DFT results

[r²SCAN+rVV10] C4H6N4O3S2 in P-1, no. 2: mean Bader charge on carbon atoms = 0.68 e, mean Bader charge on hydrogen atoms = 0.30 e, mean Bader charge on oxygen atoms = -1.33 e, mean Bader charge on nitrogen atoms = -1.08 e, mean Bader charge on sulfur atoms = 1.90 e
[DFT-r2SCAN] Y2MnIr3 in P6_3/mmc, no. 194: mean Bader charge on yttrium atoms = 1.66 e, mean Bader charge on manganese atoms = 0.57 e, mean Bader charge on iridium atoms = -1.30 e